Computed values

Crystal & Symmetry & Method & Volume [Å³ per atom] \\
\hline
RhSi2 & I4/mcm & DFT-HSE06 & 13.8 \\
rhombohedral Li₂HfI₆ & R-3 & r²SCAN+D3(BJ) & 34.0 \\
K3Cu2AgC6 & C2/m & r²SCAN+D4 & 22.5 \\
hexagonal TiMo₂SiC₂ & P6₃/mmc & DFT-PBEsol & 11.5 \\